PBEsol ΔSCF on r2SCAN+rVV10 geometries run on fluorinated monoclinic HfO2(001), with 7.6 bridging F per nm², C atom (bonded to H, 2 C and Hf; one of 5 alike) of intact adsorbed HfCp(NMe2)3, coverage 0.95 per nm² (remark: its lab check passed, but had no case like this; one of several forms of this termination; the surface is metastable, as it has a lower form) finished: E_B(C 1s) (adsorbate-free surface E_vac = 0, calibrated to one experimental line) = 290.11 eV
r2SCAN ΔSCF on r2SCAN+rVV10 geometries run on OH-terminated α-cristobalite SiO2(101) bearing 4.9 single Si–OH groups per square nanometer, C atom (in a molecule with no bond to the surface; bonded to 2 H and 2 C) of intact adsorbed Si(nPr)(OMe)3, adsorption density 0.61 nm⁻² (remark: its lab check passed, but had no case like this) finished: E_B(C 1s) (adsorbate-free surface E_vac = 0, calibrated to one experimental line) = 291.20 eV
r2SCAN ΔSCF on r2SCAN+rVV10 geometries run on β-Si3N4(0001) surface with 6.0 NH2 and 6.0 NH groups per nm², C atom (in a molecule with no bond to the surface; bonded to 3 H and N; one of 4 alike) of intact adsorbed W(NtBu)2(NMe2)2, adsorption density 0.67 nm⁻² (remark: its lab check passed, but had no case like this) finished: E_B(C 1s) (adsorbate-free surface E_vac = 0, calibrated to one experimental line) = 289.96 eV
HSE06 ΔSCF on r2SCAN+rVV10 geometries run on hydroxylated anatase TiO2(001), with 4.7 terminal OH per nm², C atom (in C9H24N3Ti; bonded to 2 H, N and C; one of 3 alike) of the adsorbed product of the step O-H* + Ti(NEtMe)4 → O-Ti(NEtMe)3* + HNEtMe, coverage 0.78 per nm² (remark: its lab check passed, but had no case like this; the real surface's full reconstruction is left out; the product may have lower forms) finished: E_B(C 1s) (adsorbate-free surface E_vac = 0, calibrated to one experimental line) = 290.66 eV
RPBE ΔSCF on r2SCAN+rVV10 geometries run on clean (111) surface of palladium, C atom (bonded to H, 2 C and Hf; one of 5 alike) of intact adsorbed HfCp(NMe2)3, adsorption density 0.95 nm⁻² (remark: its lab check passed, but had no case like this; the hole is probably overscreened in this small cell; a charge-transfer final state, so the main line may lie higher) finished: C 1s binding energy (referenced to the Fermi level, calibrated to one measured line) = 285.04 eV
HSE06 ΔSCF on r2SCAN+rVV10 geometries run on bare GaAs(110), C atom (bonded to O and 2 C) of intact adsorbed hexafluoroacetylacetone (enol), coverage 0.74 per nm² (remark: its lab check passed, but had no case like this; less sure, as electrons probably drifted into a level that the hole pulls down) finished: E_B(C 1s) (adsorbate-free surface E_vac = 0, calibrated to one experimental line) = 291.38 eV
PBEsol ΔSCF on r2SCAN+rVV10 geometries run on bare, unpassivated (10-10) AlN, C atom (in C2H6N; bonded to 3 H and N; C-N 1.46 Å) of reacted W(NtBu)2(NMe2)2 (split into C10H24N3W (on Al and N) and C2H6N (on Al)), adsorption density 0.59 nm⁻² (remark: its lab check passed, but had no case like this; other products may be lower) finished: E_B(C 1s) (adsorbate-free surface E_vac = 0, calibrated to one experimental line) = 289.83 eV
RPBE ΔSCF on r2SCAN+rVV10 geometries run on bare W(110), C atom (in C2H5; bonded to 2 H and C, and to 3 W of the surface; one of 2 alike) of the adsorbed product of the step ZnEt* → Zn* + Et* (earlier: ZnEt2 dissociates at its bond to Et), coverage 0.88 per nm² (remark: its lab check passed, but had no case like this; the product may have lower forms) finished: C 1s binding energy (referenced to the Fermi level, calibrated to one measured line) = 284.88 eV
HSE06 ΔSCF on r2SCAN+rVV10 geometries run on OH-terminated amorphous Al2O3 (7.2 OH nm⁻²), C atom (bonded to 3 H and N; one of 6 alike) of intact adsorbed ZrCp(NMe2)3, adsorption density 0.45 nm⁻² (remark: its lab check passed, but had no case like this; one small patch, and a learned potential made the glass; the surface is metastable, as it has a lower form; at best metastable, as a reacted form is lower; a bond of the surface opens) finished: E_B(C 1s) (adsorbate-free surface E_vac = 0, calibrated to one experimental line) = 290.85 eV
RPBE ΔSCF on r2SCAN+rVV10 geometries run on bare, unpassivated (100) TiN, C atom (bonded to 3 H, and to Ti of the surface) of intact adsorbed CH3, adsorption density 0.86 nm⁻² (remark: its lab check passed, but had no case like this; the hole is probably overscreened in this small cell) finished: C 1s binding energy (referenced to the Fermi level, calibrated to one measured line) = 283.17 eV
r2SCAN ΔSCF on r2SCAN+rVV10 geometries run on amorphous InGaZnO4 with 6.9 OH per nm², C atom (bonded to H and 2 C; C-C 1.38 to 1.45 Å) of intact adsorbed Pt(MeCp)Me3, coverage 0.86 per nm² (remark: its lab check passed, but had no case like this; one small patch, and a learned potential made the glass; the surface is metastable, as it has a lower form; partly dissociated, with a bond stretched by over 18%; a bond of the surface opens) finished: E_B(C 1s) (adsorbate-free surface E_vac = 0, calibrated to one experimental line) = 288.62 eV
r2SCAN ΔSCF on r2SCAN+rVV10 geometries run on clean (0001) surface of cobalt, C atom (bonded to 2 H, N and C) of intact adsorbed BuNH2, adsorption density 1.19 nm⁻² (remark: its lab check passed, but had no case like this; the hole is probably overscreened in this small cell) finished: C 1s binding energy (referenced to the Fermi level, calibrated to one measured line) = 285.92 eV
PBEsol ΔSCF on r2SCAN+rVV10 geometries run on clean (111) surface of copper, C atom (bonded to 3 H and C; one of 3 alike) of intact adsorbed tBuNHNH2, adsorption density 1.14 nm⁻² (remark: its lab check passed, but had no case like this; the hole is probably overscreened in this small cell) finished: C 1s binding energy (referenced to the Fermi level, calibrated to one measured line) = 285.34 eV
r2SCAN ΔSCF on r2SCAN+rVV10 geometries run on hydroxyl-covered monoclinic ZrO2(001) with a bridging OH density of 7.5 × 10¹⁴ cm⁻², C atom (in C7H12HfNO; bonded to H, 2 C and Hf; one of 5 alike) of the adsorbed product of the step O-Hf(C5H5)(NMe2)2* + H2O → O-Hf(C5H5)(NMe2)(OH)* + HNMe2 (earlier: HfCp(NMe2)3 binds at O-H and loses NMe2 as HNMe2), adsorption density 0.93 nm⁻² (remark: its lab check passed, but had no case like this; the product may have lower forms) finished: E_B(C 1s) (adsorbate-free surface E_vac = 0, calibrated to one experimental line) = 289.65 eV
r2SCAN ΔSCF on r2SCAN+rVV10 geometries run on clean (100) facet of the cubic polymorph of TaN (distorted structure), C atom (bonded to F and 2 C) of intact adsorbed hexafluorobutadiene, adsorption density 0.65 nm⁻² (remark: its lab check passed, but had no case like this; the thin slab distorts; the surface is metastable, as it has a lower form; the slab is probably too thin, so it may be 0.4 eV off; at best metastable, as a reacted form is lower) finished: C 1s binding energy (referenced to the Fermi level, calibrated to one measured line) = 286.86 eV
r2SCAN ΔSCF on r2SCAN+rVV10 geometries run on Si(100)-(2×1):F with F–Si–Si–F dimers, C atom (in CF2; bonded to 2 F, and to 2 Si of the surface) of reacted CF2 (inserted into a surface Si-Si bond), adsorption density 0.85 nm⁻² (remark: other products may be lower) finished: E_B(C 1s) (adsorbate-free surface E_vac = 0, calibrated to one experimental line) = 293.61 eV